compound; case; method; remark; O 1s binding energy (referenced to the vacuum level of the adsorbate-free surface, calibrated to one measured line) [eV]; ΔBE(O 1s) vs. the substrate peak [eV]
α-cristobalite SiO2(101) with 4.9 single silanols per nm²; "O atom (in C5H7HfO2; bonded to H and Hf; accepting an H bond from O, donating an H bond to O; one of 2 alike) of the adsorbed product of the step O-Hf(C5H5)(NMe2)(OH)* + H2O → O-Hf(C5H5)(OH)2* + HNMe2 (earlier: HfCp(NMe2)3 binds at O-H and loses NMe2 as HNMe2, then H2O replaces the grafted group's NMe2 with OH, releasing HNMe2), coverage 0.61 per nm²"; HSE06 ΔSCF on r2SCAN+rVV10 geometries; "its lab check passed, but had no case like this; the product may have lower forms"; 537.34; -0.61